Simulation summary

amorphous Al₂O₃ on an amorphous SiO₂ substrate, Al atom (bonded to 4 O at 1.68 to 1.89 Å; 1.9 Å from the defect's centre; 0.9 Å into the amorphous Al2O3 from the interface) at an O vacancy (charge +2; 1.2 Å into the amorphous Al2O3 from the interface) in a stack by PBEsol ΔSCF on HSE06 geometries (remark: atoms' shifts narrowly missed their lab check; one small model of the interface; includes a wider rearrangement of the stack; the frozen core made Al's shifts 12% off in test molecules) → Al 2p binding energy shift with respect to the same atom without the defect 1.87 eV, initial-state Al 2p binding energy shift relative to the same atom in the defect-free structure 1.91 eV, final-state term of ΔE_B(Al 2p) relative to the same atom in the defect-free model -0.04 eV
wurtzite AlN (P6₃mc), V_N-Ge_Al, charge 0, atom: Al with 3 N at 1.89 to 1.91 Å, 1.8 Å from the defect by PBEsol ΔSCF on r2SCAN geometries (remark: such values missed their lab check, which had only other elements) → ΔE_B(Al 2p) relative to the perfect crystal -0.11 eV
Al₂O₃/In-terminated InAs(001), Al atom (bonded to 6 O at 1.82 to 2.11 Å; 3.4 Å into the amorphous Al2O3 from the interface) in a stack by PBEsol ΔSCF on HSE06 geometries (remark: atoms' shifts narrowly missed their lab check; one small model of the interface; the frozen core made Al's shifts 12% off in test molecules) → Al 2p BE shift (reference: mean peak position inside the amorphous Al₂O₃ film) 0.22 eV, Al 2p binding energy shift without final-state screening, measured from the average line inside the amorphous Al₂O₃ 0.36 eV, total minus initial-state Al 2p core-level shift (both relative to the mean line inside the amorphous Al₂O₃) -0.14 eV
amorphous ZrO₂ on an amorphous Al₂O₃ substrate, Al atom (bonded to 5 O at 1.82 to 1.93 Å; 0.4 Å into the amorphous Al2O3 from the interface) in a stack by HSE06 ΔSCF (remark: atoms' shifts narrowly missed their lab check; one small model of the interface; the frozen core made Al's shifts 12% off in test molecules) → Al 2p BE shift (reference: mean peak position inside the amorphous Al₂O₃ film) -0.07 eV
amorphous Al2O3 on β-Ga2O3(-201), Al atom (bonded to 6 O at 1.85 to 2.02 Å; at the interface) in a stack by HSE06 ΔSCF (remark: atoms' shifts narrowly missed their lab check; one small model of the interface; the glass has partly ordered; the frozen core made Al's shifts 12% off in test molecules) → Al 2p BE shift (reference: mean peak position inside the amorphous Al₂O₃ film) 0.41 eV
corundum (Al₂O₃), Cuᵢ, charge +1, atom: Al with 6 O at 1.85 to 2.00 Å and 1 Cu at 2.18 Å, 2.2 Å from the defect by PBEsol ΔSCF on r2SCAN geometries (remark: such values missed their lab check, which had only other elements) → ΔE_B(Al 2p) relative to the perfect crystal 0.43 eV
amorphous Al2O3 on amorphous InGaZn4O7, Al atom (bonded to 4 O at 1.73 to 1.81 Å; 3.1 Å from the defect's centre; 0.9 Å into the amorphous InGaZn4O7 from the interface) at an O vacancy with added 2 H (charge +4; 1.6 Å into the amorphous Al2O3 from the interface) in a stack by PBEsol ΔSCF on HSE06 geometries (remark: atoms' shifts narrowly missed their lab check; one small model of the interface; includes a wider rearrangement of the stack; atoms move off their sites; the passivant doesn't stay bonded at the defect; the frozen core made Al's shifts 12% off in test molecules; includes this model's interface dipole) → core-level shift (CLS) of Al 2p from its mean binding energy inside the pristine (defect-free) amorphous Al₂O₃ 1.01 eV, ΔE_init(Al 2p) relative to the mean binding energy inside defect-free a-Al₂O₃ 1.27 eV, final-state contribution to the Al 2p core-level shift relative to the mean line inside defect-free amorphous Al₂O₃ -0.26 eV
amorphous Al₂O₃ layer between (001)-oriented TiN electrodes with an additional 5.2 oxygen atoms per square nanometre, added Al atom (bonded to 5 O at 1.84 to 2.02 Å and 1 N at 2.04 Å; 2.0 Å into the amorphous Al2O3 from the electrode's outer plane) at Al on Ti's site (2.0 Å into the amorphous Al2O3 from the electrode's outer plane) in a stack by LAK ΔSCF on r2SCAN geometries (remark: atoms' shifts narrowly missed their lab check; one small model of the interface; the stack has a lower, rebuilt form; includes a wider rearrangement of the stack; atoms move off their sites; the shift's zero is unsure by a few tenths of an eV; the frozen core made Al's shifts 12% off in test molecules) → Al 2p XPS chemical shift from the mean binding energy 3–5.5 Å from the metal electrode in defect-free amorphous Al₂O₃ 0.07 eV
amorphous Al2O3 between Pt(111) electrodes, Al atom (bonded to 3 O at 1.74 to 1.78 Å and 1 Pt at 2.45 Å; 2.1 Å into the amorphous Al2O3 from the electrode's outer plane) in a stack by PBEsol ΔSCF on r2SCAN geometries (remark: atoms' shifts narrowly missed their lab check; one small model of the interface; the shift's zero is unsure by a few tenths of an eV; the frozen core made Al's shifts 12% off in test molecules) → Al 2p XPS chemical shift referenced to the average binding energy of amorphous Al₂O₃ sites 3 to 5.5 Å from the metal -0.90 eV, initial-state term of ΔE_B(Al 2p) relative to the mean E_B at 3–5.5 Å from the metal in the a-Al₂O₃ -0.32 eV, final-state contribution to the Al 2p core-level shift relative to the mean line in amorphous Al₂O₃ 3 to 5.5 Å from the metal -0.58 eV
orthorhombic Hf0.5Zr0.5O2(100) on amorphous Al2O3, Al atom (bonded to 6 O at 1.88 to 2.13 Å; 4.5 Å into the amorphous Al2O3 from the interface) in a stack by HSE06 ΔSCF (remark: atoms' shifts narrowly missed their lab check; one small model of the interface; the alloy is an ordered stand-in; the frozen core made Al's shifts 12% off in test molecules) → Al 2p BE shift (reference: mean peak position inside the amorphous Al₂O₃ film) 0.55 eV
4H-SiC(0001) with an overlayer of Al₂O₃, Al atom (bonded to 4 O at 1.77 to 1.89 Å; 1.5 Å into the amorphous Al2O3 from the interface at the C face (000-1) of 4H-SiC) in a stack by PBEsol ΔSCF on HSE06 geometries (remark: atoms' shifts narrowly missed their lab check; one small model of the interface; the frozen core made Al's shifts 12% off in test molecules) → Al 2p BE shift (reference: mean peak position inside the amorphous Al₂O₃ film) 0.93 eV, Al 2p binding energy shift without final-state screening, measured from the average line inside the amorphous Al₂O₃ 1.24 eV, total minus initial-state Al 2p core-level shift (both relative to the mean line inside the amorphous Al₂O₃) -0.31 eV
amorphous Al₂O₃ sandwiched between Mo(110) electrodes with 6.2 additional O atoms/nm², Al atom (bonded to 4 O at 1.72 to 1.83 Å; 5.0 Å into the amorphous Al2O3 from the electrode's outer plane) in a stack by PBEsol ΔSCF on r2SCAN geometries (remark: atoms' shifts narrowly missed their lab check; one small model of the interface; the stack has a lower, rebuilt form; the shift's zero is unsure by a few tenths of an eV; the frozen core made Al's shifts 12% off in test molecules) → Al 2p XPS chemical shift referenced to the average binding energy of amorphous Al₂O₃ sites 3 to 5.5 Å from the metal -0.20 eV, initial-state term of ΔE_B(Al 2p) relative to the mean E_B at 3–5.5 Å from the metal in the a-Al₂O₃ -0.30 eV, final-state contribution to the Al 2p core-level shift relative to the mean line in amorphous Al₂O₃ 3 to 5.5 Å from the metal 0.10 eV
α-quartz SiO₂, V_O-Al_Si, charge -1, atom: Al with 3 O at 1.73 to 1.75 Å and 1 Si at 2.51 Å, part of the defect by r2SCAN ΔSCF (remark: such values missed their lab check, which had only other elements) → Al 2p BE shift referenced to the aluminum-on-silicon defect with charge -1 -0.13 eV, Al 2p initial-state CLS vs. Al_Si (q = -1) 0.28 eV, final-state component of the Al 2p CLS (vs. Al_Si with q = -1) -0.41 eV
Al₀.₂₅Ga₀.₇₅N coherently grown on (0001)-oriented GaN, Al atom (bonded to 4 N at 1.85 to 2.13 Å; 2.0 Å from the defect's centre; 0.7 Å into the Al0.25Ga0.75N from the interface at the Ga face (0001) of GaN) at interstitial H (charge +1; 2.7 Å into the Al0.25Ga0.75N from the interface at the Ga face (0001) of GaN) in a stack by HSE06 ΔSCF (remark: atoms' shifts narrowly missed their lab check; one small model of the interface; the alloy is an ordered stand-in; the frozen core made Al's shifts 12% off in test molecules) → Al 2p CLS vs. the mean BE in the defect-free Al₀.₂₅Ga₀.₇₅N interior 1.04 eV
amorphous Al₂O₃ on an amorphous In₃GaZn₂O₈ substrate, Al atom (bonded to 4 O at 1.69 to 1.99 Å; 3.2 Å from the defect's centre; 1.2 Å into the amorphous Al2O3 from the interface) at an O vacancy with added 2 H (charge +4; 0.3 Å into the amorphous In3GaZn2O8 from the interface) in a stack by PBEsol ΔSCF on HSE06 geometries (remark: atoms' shifts narrowly missed their lab check; one small model of the interface; includes a wider rearrangement of the stack; the passivant doesn't stay bonded at the defect; a lower structure may be missing; the frozen core made Al's shifts 12% off in test molecules) → core-level shift (CLS) of Al 2p from its mean binding energy inside the pristine (defect-free) amorphous Al₂O₃ 1.15 eV, ΔE_init(Al 2p) relative to the mean binding energy inside defect-free a-Al₂O₃ 1.17 eV, final-state contribution to the Al 2p core-level shift relative to the mean line inside defect-free amorphous Al₂O₃ -0.02 eV
Al₂O₃/GaN(0001) interface, Al atom (bonded to 4 O at 1.69 to 1.84 Å; 2.3 Å from the defect's centre; 1.8 Å into the amorphous Al2O3 from the interface at the Ga face (0001) of GaN) at an O vacancy (charge +2; 0.8 Å into the amorphous Al2O3 from the interface at the Ga face (0001) of GaN) in a stack by HSE06 ΔSCF (remark: atoms' shifts narrowly missed their lab check; one small model of the interface; the glass has partly ordered; includes a wider rearrangement of the stack; the frozen core made Al's shifts 12% off in test molecules) → core-level shift (CLS) of Al 2p from its mean binding energy inside the pristine (defect-free) amorphous Al₂O₃ 0.32 eV